Simulation summary

Q: What does optB88-vdW//rev-vdW-DF2 give for decomposition of adsorbed RhH(PF₃)₂ to adsorbed RhH(PF₃) and adsorbed PF₃ on the Rh(111) surface (remark: this method puts whole depositions too far uphill; a bond is so stretched that an adsorbate may be little more than its pieces; a ligand is bound by another atom than usual)?
A: The reaction energy (each species adsorbed separately) is -0.16 eV.

Q: What does r2SCAN+rVV10//rev-vdW-DF2 give for the dissociation of Ir(cyclo[C(CHCH₃)CHCHCHCH])(CHD)* into Ir(CHD)* and cyclo[C(CHCH₃)CHCHCHCH]* on the Ir(211) surface (chd: 1,3-cyclohexadiene) (remark: this method puts whole depositions too far uphill)?
A: The reaction energy (each species adsorbed separately) is -0.86 eV.

Task: estimate the r2SCAN+rVV10 result for the reaction O-H* + Ru(EtCp)(dmpd) → O-Ru(dmpd)* + EtCpH (Ru(EtCp)(dmpd) = (2,4-dimethylpentadienyl)(ethylcyclopentadienyl)ruthenium) on β-Si₃N₄(0001) surface terminated with 6.0 OH nm⁻² and 6.0 NH nm⁻² (slab cell with a surface area of 1.50 nm²) (remark: not checked against measurements; the slab has a lower form).
Answer: reaction energy (from the separated reactants to the adsorbed products) 0.27 eV, reaction energy (from the separated reactants to the separated products) 1.56 eV and desorption energy of the gaseous product 1.30 eV

Q: What does r2SCAN+rVV10//rev-vdW-DF2 give for CH₃CHCH₂(a) → CH₃CHCH(a) + H(a) on CoSi₂(110)-Co/Si (remark: not checked against measurements)?
A: The reaction energy (each species adsorbed separately) is 0.05 eV.